Ni13Al3 (Amm2), Si substituting for Al (next to 2 Al and 10 Ni), 1 in 6 by MACE-MPA-0 (machine-learned potential) => substitutional energy 0.0 eV
hexagonal Rh6BSn4 (No. 194), Ga-for-B substitution, site fraction 1/4 by r2SCAN+SOC (remark: doubtful: it includes the strain energy of another functional's geometry) => substitutional energy 1.8 eV
orpiment (arsenic(III) sulfide), Sb-for-As substitution (site 2 of 2), site fraction 1/16 by MACE-MPA-0+D3(BJ) (machine-learned potential) (remark: doubtful: it relaxed to a cell whose proportions differ from the given one's by over 8%) => substitutional energy -0.2 eV
rhombohedral TaAgCl6 (No. 148), Au-for-Ag substitution, site fraction 1/4 by r²SCAN => substitutional energy 1.5 eV
cubic RhMnSb (No. 216), Si-for-Sb substitution, site fraction 1/8 by r²SCAN => substitutional energy 0.5 eV
orthorhombic Cd6SSe2Te3 (No. 25), As-for-Se substitution, site fraction 1/4 by GGA-PBEsol (remark: doubtful: it includes the strain energy of another functional's geometry) => substitutional energy 1.8 eV
tetragonal Al5RhMoW (No. 123), Si-for-Al substitution (next to 6 Al, 2 Mo, 2 Rh and 2 W), site fraction 1/20 by r2SCAN-L (remark: doubtful: it includes the strain energy of another functional's geometry) => substitutional energy 0.3 eV
rhombohedral Zn7S4Se3 (No. 146), Cl-for-Se substitution, site fraction 1/6 by r2SCAN+SOC => substitutional energy 1.7 eV